Calculated properties

Crystal & Case & Theory & Calculated minimum direct band gap [eV] \\
\hline
orthorhombic palladium disulfide & cell and ions relaxed in r2SCAN+rVV10 & HISS & 2.16 \\